Simulation summary

Crystal	System	Theory	Remark	Result
F solute atom at the [001] symmetric tilt Σ5 (210) grain boundary in face-centred cubic Ir	substituting for Ir 0.9 Å from the boundary plane, one solute atom per 0.83 nm²	r²SCAN	this method missed its lab check	segregation energy from substitutional solution in bulk iridium (negative when the solute is bound) -1.41 eV
W_In + H near the interface of amorphous HfO$_{2}$ on amorphous In$_{3}$GaZn$_{2}$O$_{8}$	1.3 Å into the amorphous In3GaZn2O8 from interface 1	HSE06	one site in one model	M$_{tot}$ (spin) for charge state +2 0.00 μB